Computed values

At the r2SCAN level, cubic WKCs<sub>2</sub>F<sub>6</sub> [Fm-3m, cubic] shows an E<sub>f</sub> of -2.59 eV atom⁻¹.
According to PBEsol, antiperovskite Ca3NBi [Pm-3m] has a theoretical bandgap energy of 0.31 eV.
According to HSE06, monoclinic GaIn<sub>2</sub>As<sub>2</sub>P [Cm, monoclinic] (remark: doubtful: it includes the strain energy of another functional's geometry) has an E<sub>f</sub> of -0.38 eV atom⁻¹.
According to r2SCAN, tetragonal Al<sub>2</sub>Pt<sub>5</sub>Gd [I4/mmm, tetragonal] has a compression modulus of 186 GPa.
At the PBEsol level, cubic Hf<sub>3</sub>Ru<sub>4</sub>Si [Im-3m, cubic] shows an E<sub>f</sub> of -0.77 eV atom⁻¹.
At the PBEsol level, InZnAs2 [P2/m] shows an average volume per atom of 20.8 Å3/atom.
According to OFR2, tetragonal TiZrN<sub>2</sub> [P4/mmm, tetragonal] has a theoretical bandgap energy of 0.00 eV.
According to PBEsol, MgCd3STe3 [Pm] has a m<sub>h</sub>* (harmonic average over directions) of 0.216 mₑ, a VRH shear modulus G of 14.04 GPa, a Hill-averaged Young's modulus of 37.96 GPa, a highest zone-center phonon frequency of the computed cell of 308.7 cm-1, a ν (Hill average) of 0.352 and a speed of sound (longitudinal, polycrystalline) of 3.455 km s⁻¹.
At the PET-OMAD-S (machine-learned potential) level, hexagonal MoZr<sub>3</sub>C<sub>2</sub>N<sub>2</sub> [P-6m2, hexagonal] shows a VRH shear modulus G of 148.4 GPa, a Hill-averaged Young's modulus of 371.2 GPa, an elastic constant C<sub>11</sub> of 452.4 GPa, an elastic constant C<sub>12</sub> of 149.4 GPa, an elastic constant C<sub>13</sub> of 133.3 GPa and an elastic constant C<sub>33</sub> of 496.6 GPa.
According to PBEsol, rhombohedral Ti<sub>2</sub>GeC [R-3m, rhombohedral] has an average volume per atom of 13.1 Å3/atom.
At the PBEsol+D3(BJ) level, BiAlO3 [P4mm] shows an average high-frequency dielectric constant of 5.744, a mean long-wavelength refractive index of 2.397 and a birefringence Δn (n<sub>e</sub> − n<sub>o</sub>) of -0.342.
At the RS-DDH level, tetragonal BaNaSF [P4/nmm, tetragonal] (uniaxial strain ε = +1.2% along [001]) shows a theoretical bandgap energy of 5.32 eV.
At the r2SCAN+rVV10+SOC level, rhombohedral Ga<sub>5</sub>PBi<sub>2</sub>Sb<sub>2</sub> [R3m, rhombohedral] (remark: doubtful: it includes the strain energy of another functional's geometry) shows an E<sub>f</sub> of -0.10 eV atom⁻¹.
According to vdW-DF2, rhombohedral Cd<sub>5</sub>S<sub>2</sub>Se<sub>3</sub> [R3m, rhombohedral] (biaxially strained by -0.5% in the (0001) plane) (remark: doubtful: the gap is so narrow that the bands may be crossed or inverted) has a theoretical lowest direct bandgap of 0.112 eV.
At the LDA level, cubic In<sub>2</sub>Co<sub>6</sub>CN [Fm-3m, cubic] (remark: doubtful) shows a mixing enthalpy with respect to Pm-3m Co<sub>3</sub>InN and Pm-3m Co<sub>3</sub>InC of 7.986 meV atom⁻¹.
At the DD-RSH-CAM level, tetragonal AlScN<sub>2</sub> [P-4m2, tetragonal] (biaxially strained by -1% in the (110) plane) shows a theoretical lowest direct bandgap of 4.799 eV.
According to LDA, tetragonal Sn<sub>2</sub>AlMgBa [I-4m2, tetragonal] ([001], [100] shear strain component = +2.25%) has a lowest Γ-point phonon frequency excluding acoustic modes (imaginary reported as negative) of 46.14 cm-1.
According to HSE06, orthorhombic CoZnTi<sub>4</sub>N<sub>2</sub> [Amm2, orthorhombic] (biaxially strained by -1.2% in the (010) plane) has an average volume per atom of 11.6 Å3/atom.
At the HSE06 level, tetragonal Ru<sub>2</sub>MoHf<sub>3</sub> [P4/mmm, tetragonal] shows an average volume per atom of 17.2 Å3/atom.
According to revTPSS, cubic Zn<sub>2</sub>ZrTi [Fm-3m, cubic] (remark: doubtful) has a Fermi-surface average of v<sub>F</sub> of 2.688 10⁵ m/s.
According to SevenNet-0 (machine-learned potential), hexagonal TlBaS<sub>6</sub>I [P-6m2, hexagonal] has a lowest Γ-point phonon frequency excluding acoustic modes (imaginary reported as negative) of -39.37 cm-1.
According to EAM (force field), MoNi3 [Pmmn] (remark: doubtful: it relaxed to a cell whose proportions differ from the given one's by over 8%) has a lowest Γ-point phonon frequency excluding acoustic modes (imaginary reported as negative) of 38.96 cm-1.
According to PET-OMAD-S (machine-learned potential), CdHgZn2Te4 [P-42m] has a compression modulus of 43 GPa.
According to vdW-DF2, rhombohedral Al<sub>4</sub>Co<sub>2</sub>Rh [R-3m, rhombohedral] has a density of states within about 0.2 eV of the Fermi energy of 0.678 states/eV per atom.